DFT results

mBJ gives CS2 (carbon disulfide) [P4_2/mnm] (at 0.5 GPa) (remark: doubtful) a direction-averaged hole mass m_h (harmonic mean) of 1.193 mₑ. PBEsol+D3(BJ) predicts that Li4Sr4As3P [Pm] (at 1 GPa) has a direction-averaged hole mass m_h (harmonic mean) of 0.296 mₑ.